DFT results

crystal, symmetry, case, functional, calculated HOMO-LUMO gap [eV]
Cd3Zn4S3Te4, R3m, "Bi substituting for S (site 2 of 3), 1 in 9", DFT-HSE06, 0.000
hexagonal lanthanum gold antimonide LaAuSb, P6₃/mmc, -, BLYP+D3(BJ), 0.000